Simulation summary

Q: What does HSE06 give for In4TlI5 (space group R-3m)?
A: The calculated smallest direct gap is 1.989 eV, the shear modulus (Hill average) is 5.90 GPa, the Young's modulus (Hill average) is 15.50 GPa, the elastic constant C11 is 21.53 GPa, the elastic constant C12 is 8.15 GPa and the elastic constant C13 is 11.89 GPa.